tetragonal Sr8Bi4H2O (space group I4/mmm)
functional: r2SCAN+rVV10
closest Sr–H contact distance: 2.46 Å
closest Sr–O contact distance: 2.48 Å
closest Bi–H contact distance: 3.34 Å
closest Sr–Bi contact distance: 3.35 Å

tetragonal ThPoO (space group P4/nmm)
functional: r2SCAN+rVV10
closest Th–O contact distance: 2.41 Å
closest Th–Po contact distance: 3.36 Å

monoclinic strontium copper nitride (Sr8CuN2) (space group C2/m)
functional: r2SCAN+rVV10
closest Sr–N contact distance: 2.36 Å
closest Sr–Cu contact distance: 3.03 Å

rhombohedral niobium oxide (Nb3O) (space group R-3c)
functional: r2SCAN meta-GGA
closest Nb–O contact distance: 2.17 Å

rhombohedral manganese rhodium selenide (Mn3RhSe6) (space group R3)
functional: r2SCAN meta-GGA
closest Rh–Se contact distance: 2.50 Å
closest Mn–Se contact distance: 2.54 Å

Ta4VW3 (space group Pmmm)
functional: r2SCAN meta-GGA
closest Ta–W contact distance: 2.76 Å
closest Ta–V contact distance: 2.79 Å

tetragonal LaAcO2Te (space group I4mm)
functional: r2SCAN meta-GGA
closest La–O contact distance: 2.40 Å
closest Ac–O contact distance: 2.47 Å
closest La–Te contact distance: 3.64 Å

tetragonal Pt5GeSb (space group P4/mmm)
functional: r2SCAN meta-GGA
closest Pt–Ge contact distance: 2.52 Å
closest Pt–Sb contact distance: 2.83 Å